DFT results

r2SCAN gives an iron dopant on a gallium site in tetragonal silver gallium disulfide (1 in every 8 substituted) a net spin magnetic moment per cell of 5 μ_B and a largest local magnetic moment (spin contribution) of 3.670 μ_B.
PBEsol predicts that Sc6MnZnN2 [R32] has a formation energy from the elements of -0.87 eV atom⁻¹.